{"formula": "ZrWMo intermetallic", "sg": "Imma", "case": "(101) slab, outermost layer a half-occupied layer of Mo, subsurface Zr", "xc": "r²SCAN", "tensile surface stress averaged over directions [N/m]": 2.0}
{"formula": "Pt₅InSi (platinum indium silicide)", "sg": "P4/mmm", "case": "(112) slab, outermost layer 2 Pt, subsurface PtInSi", "xc": "r²SCAN", "tensile surface stress averaged over directions [N/m]": 3.0}
{"formula": "(001) C₄H₆DyFO₆ surface", "sg": "C2/m", "case": "outermost layer a half-occupied layer of F, subsurface 2 H", "xc": "r2SCAN+rVV10", "remark": "4f levels left out", "tensile surface stress averaged over directions [N/m]": 0.5}
{"formula": "(110) half-Heusler ZrPtSn surface", "case": "outermost layer ZrPtSn, subsurface ZrPtSn", "xc": "r²SCAN", "tensile surface stress averaged over directions [N/m]": 1.6}
{"formula": "(100) EuCuOSe surface", "sg": "P4/nmm", "case": "outermost layer EuCuOSe, subsurface EuCuOSe", "xc": "r²SCAN", "tensile surface stress averaged over directions [N/m]": 0.2}
{"formula": "CaPd₃O₄ (calcium palladium oxide)", "sg": "Pm3̄n", "case": "(100) slab, outermost layer a half-occupied layer of CaPd₂, subsurface PdO₄", "xc": "r²SCAN", "tensile surface stress averaged over directions [N/m]": 1.1}
{"formula": "(110) ordered LaSe₀.₇₅S₀.₂₅ surface", "sg": "Cmmm", "case": "outermost layer a half-occupied layer of Se, subsurface 2 La", "xc": "r2SCAN+rVV10", "tensile surface stress averaged over directions [N/m]": 0.6}
{"formula": "HfPtAl intermetallic", "sg": "P6̄2m", "case": "(101̄0) slab, outermost layer Hf, subsurface Pt", "xc": "r²SCAN", "tensile surface stress averaged over directions [N/m]": 1.5}
{"formula": "(011̄2) 1:2 ordered perovskite Ba₃NiNb₂O₉ surface", "case": "outermost layer a half-occupied layer of O, subsurface Ba", "xc": "r2SCAN+U", "tensile surface stress averaged over directions [N/m]": 0.8}
{"formula": "ScCu₄In intermetallic", "sg": "F4̄3m", "case": "(110) slab, outermost layer a half-occupied layer of Cu, subsurface ScCu₂In", "xc": "r²SCAN", "tensile surface stress averaged over directions [N/m]": 1.4}
{"formula": "KRh₂P₂ (potassium rhodium phosphide)", "sg": "I4/mmm", "case": "(101) slab, outermost layer a half-occupied layer of K, subsurface Rh", "xc": "r²SCAN", "tensile surface stress averaged over directions [N/m]": -0.1}
{"formula": "RbGd₂CuSe₄ (rubidium gadolinium copper selenide)", "sg": "Cmcm", "case": "(100) slab, outermost layer RbGd₂CuSe₄, subsurface RbGd₂CuSe₄", "xc": "r2SCAN+rVV10", "tensile surface stress averaged over directions [N/m]": 0.4}
{"formula": "SnSe₂ (tin selenide)", "sg": "R3̄m", "case": "(101̄7) slab, outermost layer Se, subsurface Sn", "xc": "r2SCAN+rVV10", "tensile surface stress averaged over directions [N/m]": 0.4}
{"formula": "(105) Sc₅AsSe₄ surface", "sg": "Immm", "case": "outermost layer Sc₅AsSe₄, subsurface Sc₅AsSe₄", "xc": "r²SCAN", "tensile surface stress averaged over directions [N/m]": 2.4}
{"formula": "Hf₂Ti₃N₄ (hafnium titanium nitride)", "sg": "P3̄m1", "case": "(0001) slab, outermost layer Ti, subsurface N and Hf", "xc": "r²SCAN", "tensile surface stress averaged over directions [N/m]": 0.9}
{"formula": "(111) antiperovskite Mn₃SnN surface", "case": "outermost layer a half-occupied layer of N, subsurface Mn₃Sn", "xc": "r²SCAN", "tensile surface stress averaged over directions [N/m]": 1.0}